First-principles data

Crystal	Symmetry	Theory	Lowest optical phonon at the zone centre (negative if imaginary) [cm⁻¹]
RbZn2BO3Br2	R32	DFT-LDA	30.07